DFT results

| Crystal | Symmetry | Theory | Result | lab value |
|---|---|---|---|---|
| Hf2Mn3Fe | P63/mmc | DFT-r2SCAN | crystal density 10.43 g cm⁻³; cohesive energy (E_coh) 4.65 eV/atom; density of states at the Fermi energy 0.687 per eV per atom | - |
| hexagonal Co3HfSi2 | P6/mmm | DFT-r2SCAN | crystal density 9.18 g cm⁻³; energy above the lowest-energy combination of other phases 42 meV/atom; cohesive energy (E_coh) 5.54 eV/atom; density of states at the Fermi energy 0.42 per eV per atom | - |
| crednerite (MnCuO2) | - | r2SCAN+U+rVV10 | crystal density 5.47 g cm⁻³; energy above the lowest-energy combination of other phases -12 meV/atom | density = 5.3 g/cm³ (crednerite) |
| monoclinic TlS | C2 | DFT-r2SCAN | crystal density 6.66 g cm⁻³; energy above the lowest-energy combination of other phases 37 meV/atom; cohesive energy (E_coh) 2.82 eV/atom | TlS (tetragonal, I4/mcm): density = 7.62 g/cm³ |